{"formula": "single-layer MoS2 nanosheet", "case": "one impact of a neutral 25 eV Ne atom, incident along the normal, aimed at a point 0.1 Å from the highest Mo atom, on a line that passes 1.77 Å from S at the top and 1.80 Å from S at the top, slab at 0 K, at the moment of the greatest force on the projectile", "xc": "r²SCAN+rVV10 on r²SCAN geometries", "remark": "not checked against measurements; one trajectory, not a mean", "potential energy with respect to the substrate at rest and the projectile at infinite separation [eV]": 18.82}
{"formula": "reaction AlCpCl2* → AlCpCl* + Cl* on Al-terminated NiAl(100)", "xc": "optB88-vdW//rev-vdW-DF2", "remark": "the same calculation in rev-vdW-DF2 missed its lab check; an adsorbate's ring lies on the surface, and has nearly left its metal", "E_a from the adsorbed reactant [eV]": 0.33}
{"formula": "AlN (wurtzite), Y content 8.33% of cation sites", "case": "(0001) thin film, in-plane biaxial strain -3%, one Al44Y4N48 quasirandom supercell, homogeneous ferroelectric switching along the path through the planar h-BN-like configuration", "xc": "r²SCAN+rVV10", "remark": "not checked against measurements", "E_reversed − E_initial (dopants fixed in place) [meV per formula unit]": 0.8}
{"formula": "monoclinic ZrO2", "case": "Cl_O-Ge_Zr associate, charge 0, spin 1/2, on the O site with 3 Zr at a mean 2.09 Å, about C1 symmetry, nucleus: Ge with 4 O at 1.82 to 2.16 Å and 1 Cl at 2.43 Å, part of the defect and with the most spin", "xc": "DD-PBE0 on HSE06 geometries", "remark": "this charge is never the stable one; the sign means little, as η is near 1", "germanium-73 quadrupole coupling constant (QCC) [MHz]": -30.8}